At the TM level, ScTi3 (Cmcm) shows a DOS within ~0.2 eV of EF of 0.895 states/eV per atom.
According to PBEsol, Pt6Ga8Si (R-3) has a DOS within ~0.4 eV of EF of 0.212 states/eV per atom.